DFT results

1. bare Mo(110), ordered monolayer of the thiol C11H24S (R-SH → RS* + ½ H2, R = undecyl), 4.09 molecules per nm², 2 per cell: r2SCAN+rVV10 on rev-vdW-DF2 geometries (remark: not checked against measurements) reaction energy per molecule (from the uncoated surface and the gas, negative if favourable) -3.52 eV, work function of the uncoated surface 4.77 eV
2. bare Co(0001) surface, ordered monolayer of the phosphonic acid C8H19O3P (R-PO(OH)2 → RPO3H* + ½ H2, R = octyl), 3.81 molecules/nm², 1 per cell: BEEF-vdW on rev-vdW-DF2 geometries (remark: not checked against measurements) reaction energy per molecule (from the uncoated surface and the gas, negative if favourable) -1.49 eV, work function of the uncoated surface 5.14 eV
3. bare Ru(0001) surface, ordered monolayer of the alkyne C14H26 (R-C≡CH → RCC* + ½ H2, R = dodecyl), 4.54 molecules/nm², 2 per cell: r2SCAN+rVV10 on rev-vdW-DF2 geometries (remark: not checked against measurements) reaction energy per molecule (from the uncoated surface and the gas, negative if favourable) -3.62 eV, work function of the uncoated surface 5.16 eV
4. clean monoclinic HfO₂(1̄11), ordered monolayer of the sulfonic acid C4H10O3S (R-SO3H → RSO3* + H*, R = butyl, H* on a surface anion), 2.29 molecules/nm², 1 per cell: r2SCAN+rVV10 on rev-vdW-DF2 geometries (remark: not checked against measurements) reaction energy per molecule (from the uncoated surface and the gas, negative if favourable) -3.76 eV
5. bare Cu(111) surface, ordered monolayer of the alkyne C12H5F17 (R-C≡CH → RCC* + ½ H2, R = 1H,1H,2H,2H-perfluorodecyl), 2.6 molecules/nm², 1 per cell: rev-vdW-DF2 (remark: not checked against measurements) reaction energy per molecule (from the uncoated surface and the gas, negative if favourable) -1.26 eV, reaction energy per area (from the uncoated surface and the gas, negative if favourable) -3.3 eV/nm², work function of the uncoated surface 5.08 eV
6. OH-covered (0001) face of α-Al₂O₃ bearing 15.3 bridging OH groups per square nanometre, ordered monolayer of the silanetriol C12H28O3Si (O-H* + R-Si(OH)3 → O-Si(OH)2R* + H2O, R = dodecyl), 3.41 molecules/nm², 2 per cell: r2SCAN+rVV10 on rev-vdW-DF2 geometries (remark: not checked against measurements; the silanes aren't cross-linked) reaction energy per molecule (from the uncoated surface and the gas, negative if favourable) -1.38 eV
7. (101) surface of α-cristobalite SiO₂ with a single-silanol density of 4.9 nm⁻², ordered monolayer of the silanetriol C10H7F17O3Si (O-H* + R-Si(OH)3 → O-Si(OH)2R* + H2O, R = 1H,1H,2H,2H-perfluorodecyl), 2.45 molecules/nm², 1 per cell: BEEF-vdW on rev-vdW-DF2 geometries (remark: not checked against measurements; the silanes aren't cross-linked) reaction energy per molecule (from the uncoated surface and the gas, negative if favourable) -1.41 eV
8. bare (100)-oriented TiN surface, ordered monolayer of the phosphonic acid C4H11O3P (R-PO(OH)2 → RPO3* + H2, R = butyl), 4.48 molecules/nm², 2 per cell: r2SCAN+rVV10 on rev-vdW-DF2 geometries (remark: not checked against measurements) reaction energy per molecule (from the uncoated surface and the gas, negative if favourable) -3.21 eV, work function of the uncoated surface 2.79 eV
9. bare W(110), ordered monolayer of the alkyne C14H26 (R-C≡CH → RCC* + ½ H2, R = dodecyl), 3.54 molecules per nm², 1 per cell: BEEF-vdW on rev-vdW-DF2 geometries (remark: not checked against measurements) reaction energy per molecule (from the uncoated surface and the gas, negative if favourable) -4.18 eV, work function of the uncoated surface 5.06 eV
10. bare (111)-oriented Cu₂O surface, ordered monolayer of the thiol C2H6S (R-SH → RS* + H*, R = ethyl, H* on a surface anion), 3.23 molecules/nm², 1 per cell: BEEF-vdW on rev-vdW-DF2 geometries (remark: not checked against measurements; a non-stoichiometric surface may be more stable; includes a rearrangement of the surface) reaction energy per molecule (from the uncoated surface and the gas, negative if favourable) -1.54 eV
11. H-terminated Si(111) (one H per surface Si atom), ordered monolayer of the alkene C14H12 (Si-H* + R-CH=CH2 → Si-CH2CH2R*, R = biphenyl-4-yl), 3.91 molecules/nm², 2 per cell: rev-vdW-DF2 (remark: not checked against measurements) reaction energy per molecule (from the uncoated surface and the gas, negative if favourable) -2.04 eV, reaction energy per area (from the uncoated surface and the gas, negative if favourable) -8.0 eV/nm²
12. anatase-type TiO₂ with a clean exposed (101) plane, ordered monolayer of the carboxylic acid C5H10O2 (R-COOH → RCOO* + H*, R = butyl, H* on a surface anion), 5.17 molecules/nm², 2 per cell: rev-vdW-DF2 (remark: not checked against measurements; protons moved, so the layer isn't quite the equation's product) reaction energy per molecule (from the uncoated surface and the gas, negative if favourable) -1.48 eV, reaction energy per area (from the uncoated surface and the gas, negative if favourable) -7.7 eV/nm²
13. bare monoclinic ZrO2(-111), ordered monolayer of the thiol C18H38S (R-SH → RS* + H*, R = octadecyl, H* on a surface anion), 4.51 molecules per nm², 2 per cell: rev-vdW-DF2 (remark: not checked against measurements; protons moved, so the layer isn't quite the equation's product) reaction energy per molecule (from the uncoated surface and the gas, negative if favourable) -2.53 eV, reaction energy per area (from the uncoated surface and the gas, negative if favourable) -11.4 eV/nm²